Simulation summary

HSE03 run on Ta2WCu in P4/mmm, (110) surface, 6.9 Å film finished: work function = 4.8 eV
EV93 run on Cr4N in Fdd2, (010) surface, 9.2 Å film finished: work function = 3.3 eV
hybrid DFT (HSE06) run on GaPdMg (100) surface in #107, film thickness 8.1 Å finished: work function = 3.8 eV
hybrid DFT (HSE06) run on RhIr (001) surface in #59, film thickness 10.8 Å finished: work function = 4.5 eV
r²SCAN+SOC run on Y3AuAl3Ge2 in P-62m, (10-10) surface, 6.0 Å film finished: work function = 3.0 eV
DFT (r2SCAN) run on Ga5CuTi4 (110) surface in #83, film thickness 8.8 Å finished: work function = 3.6 eV
DFT (PBEsol) run on Au9Mg2 (001) surface in #12, film thickness 12.4 Å finished: work function = 4.9 eV
r²SCAN+SOC run on Mo5Ag in P2/m, (100) surface, 8.0 Å film finished: work function = 4.0 eV
DFT (PBEsol) run on La5Mg4Ca (110) surface in #123, film thickness 11.1 Å finished: work function = 3.1 eV
DFT (PBEsol) run on CoUGe (010) surface in #62, film thickness 8.7 Å finished: work function = 3.9 eV
optB88-vdW run on Ga3Pd, (100) thin film, thickness: approx. 8 Å finished: work function = 4.2 eV
DFT (PBEsol) run on lacunar spinel GaV4S8 (001) surface in #216, film thickness 9.5 Å finished: work function = 5.1 eV
r²SCAN+rVV10 run on CoLaGeN (100) surface in #129, film thickness 5.7 Å finished: work function = 2.8 eV
DFT (PBEsol) run on Zn2Fe (110) surface in #63, film thickness 10.2 Å finished: work function = 4.4 eV
r²SCAN+SOC run on ordered W0.75Mo0.25 (100) surface in #129, film thickness 9.4 Å finished: work function = 4.1 eV
DFT (r2SCAN) run on Ga2Zn7Sc3 (100) surface in #12, film thickness 8.5 Å finished: work function = 3.8 eV
hybrid DFT (HSE06) run on Ir3Si2 in P-3m1, (11-20) surface, 6.0 Å film finished: work function = 5.0 eV
DFT (LDA) run on CrV3 (010) surface in #71, film thickness 8.3 Å finished: work function = 4.9 eV
hybrid DFT (HSE06) run on W3MoC4 in Imm2, (100) surface, 7.2 Å film finished: work function = 4.6 eV
hybrid DFT (HSE06) run on InCu2Mg (10-10) surface in #194, film thickness 11.3 Å finished: work function = 3.9 eV
DFT (PBEsol) run on ZrTiSi, (001) film, about 7 Å thick (on the ordered crystal's own axes), with V for the outermost Zr finished: work function = 4.4 eV
r²SCAN+SOC run on Ga2Nb2Ti (100) surface in #127, film thickness 13.6 Å finished: work function = 3.9 eV
DFT (PBEsol) run on Ga2InBaGe (100) surface in #5, film thickness 7.2 Å finished: work function = 3.7 eV
SOGGA run on Ag3AuY2 (110) surface in #99, film thickness 5.2 Å finished: work function = 3.4 eV
DFT (r2SCAN) run on Pd4P (001) surface in #88, film thickness 11.1 Å finished: work function = 4.4 eV
r²SCAN+D3(BJ)+SOC run on AlAuNb (11-20) surface in #187, film thickness 13.1 Å finished: work function = 4.7 eV
hybrid DFT (HSE06) run on V3SiC (110) surface in #63, film thickness 11.5 Å finished: work function = 3.6 eV
DFT (LDA) run on Ni6Y2B, (111) thin film, thickness t ≈ 9 Å (ordered-cell indices) (remark: doubtful) finished: work function = 3.9 eV
HISS+SOC run on Ir2LaGeP (100) surface in #129, film thickness 6.2 Å finished: work function = 4.1 eV
DFT (PBEsol) run on InAuMg, (110) thin film, thickness ~9 Å, Cu replacing the outermost Au atoms finished: work function = 4.0 eV
DFT (PBEsol) run on Mn2Pd3 in I4/mmm, (001) surface, 15.5 Å film (remark: not the ground state) finished: work function = 4.7 eV
HSEsol run on Zr4WZn3 in P4/mmm, (110) surface, 4.7 Å film finished: work function = 4.0 eV